Computed values

crystal & symmetry & case & method & calculated Eg^dir [eV] & lab value \\
\hline
CaOSZn & P6_3mc & structure relaxed at the r²SCAN level & CAM-B3LYP & 6.89 & band gap = 3.7 eV (hexagonal) \\